Simulation summary

compound  symmetry  method  result
C11H14N2O5  P21  r²SCAN+rVV10  hydrostatic pressure coefficient of the energy gap -34.4 meV/GPa; computed volume deformation potential of the band gap aV 0.34 eV; computed derivative of the smallest direct gap with respect to ln V 0.21 eV; bulk modulus −V(∂P/∂V) 10.0 GPa
orthorhombic OsBr4  #61  r²SCAN+rVV10  hydrostatic pressure coefficient of the energy gap -6.1 meV/GPa; computed volume deformation potential of the band gap aV 0.10 eV; computed derivative of the smallest direct gap with respect to ln V 0.06 eV; log-log slope of magnetic moment versus volume 0.29; bulk modulus −V(∂P/∂V) 16.4 GPa